r²SCAN+D3(BJ)-ATM run on (001) Ba2CuO4 surface (#139), 12.8 Å slab finished: work function Φ = 3.23 eV
rev-vdW-DF2 run on VS2 (Cmce), sheet, 2 layers finished: work function Φ = 6.19 eV
PBEsol run on CsMo3Te3 (P63/m), (10-10) surface, 8.7 Å film (remark: doubtful) finished: work function Φ = 2.86 eV
LDA run on LaHg2, (11-20)-cut slab, ~8 Å thick, outermost Hg replaced by Cu finished: work function Φ = 3.51 eV
PBEsol run on (10-10) Zr2Ga surface (#194), 12.5 Å slab finished: work function Φ = 3.82 eV
LDA run on Au2Al, (110)-cut slab, ~8 Å thick, outermost Al replaced by Mg (remark: doubtful) finished: work function Φ = 4.45 eV
BEEF-vdW run on (11-20) La2PTe surface (#160), 12.7 Å slab finished: work function Φ = 3.19 eV
r²SCAN+SOC run on MgRuGa (Amm2), (100) surface, 10.5 Å film finished: work function Φ = 4.26 eV
PBEsol run on (11-20) VMoMnFeAl surface (#160), 6.1 Å slab finished: work function Φ = 4.88 eV
r²SCAN run on (110) InNiSb surface (#216), 8.7 Å slab finished: work function Φ = 4.44 eV
mBEEF run on Ca4PtAu (P4/mmm), (101) surface, 12.1 Å film finished: work function Φ = 2.80 eV
PBEsol run on (110) Sr4Mg3Ag surface (#123), 5.7 Å slab finished: work function Φ = 2.67 eV
HSEsol run on (10-10) Sc3RuGa2Al3 surface (#189), 11.4 Å slab finished: work function Φ = 3.75 eV
HSE03 run on GdPdSb, (10-10)-cut slab, ~8 Å thick, outermost Pd replaced by Pt finished: work function Φ = 4.38 eV
OFR2 run on AlB7N4P4 (#8), 2D slab, 1-layer (remark: doubtful: the k-mesh, or the interpolation on it, may be too coarse) finished: work function Φ = 5.00 eV
MS-B86bl run on Ir5Pt (Cmmm), (010) surface, 11.6 Å film finished: work function Φ = 5.54 eV
PBEsol run on LaIrSn3, (100)-cut slab, slab thickness of about 10 Å, indexed in the ordered cell, Sn atoms nearest the surface replaced with Cd finished: work function Φ = 3.79 eV
r²SCAN+rVV10 run on (101) ordered Hf0.8Zr0.2Co surface (#123), 9.2 Å slab finished: work function Φ = 4.02 eV
r²SCAN+rVV10 run on TiV2Cr (P4/mmm), (110) surface, 4.1 Å film finished: work function Φ = 4.58 eV
r²SCAN run on (100) La3RhSe2 surface (#139), 8.5 Å slab finished: work function Φ = 2.75 eV
r²SCAN run on (10-10) MgPdGa surface (#189), 21.3 Å slab finished: work function Φ = 4.27 eV
SOGGA run on MgYPd, (001) film, about 13 Å thick (on the ordered crystal's own axes) finished: work function Φ = 3.10 eV
r²SCAN run on Zr3RuO, (110) film, about 9 Å thick (on the ordered crystal's own axes), with Ti for the outermost Zr finished: work function Φ = 3.44 eV
optB88-vdW run on (110) Pt2ZnSi2 surface (#12), 8.2 Å slab finished: work function Φ = 4.93 eV
r²SCAN run on (100) RhAg2Zn5 surface (#139), 9.8 Å slab finished: work function Φ = 4.43 eV
r²SCAN run on (100) Ti5PtZn2 surface (#139), 7.6 Å slab finished: work function Φ = 4.05 eV
HSE06 run on V5Ga3 (I-4m2), (100) surface, 5.5 Å film finished: work function Φ = 4.41 eV
PBEsol+D3(BJ) run on LaUAs2 (P4/mmm), (110) surface, 11.8 Å film finished: work function Φ = 3.42 eV
r²SCAN+SOC run on TiRuIrAl (F-43m), (110) surface, 12.8 Å film finished: work function Φ = 4.56 eV
vdW-DF2 run on Y3CoTe (P21/m), (110) surface, 3.5 Å film finished: work function Φ = 3.20 eV
HSE06 run on (110) ScIrCoGa surface (#216), 8.6 Å slab (remark: doubtful: the cells may be in different spin or electronic states, so their differences needn't come from the stated change) finished: work function Φ = 4.11 eV
vdW-DF-C09 run on (110) RuPt5 surface (#123), 7.7 Å slab finished: work function Φ = 5.62 eV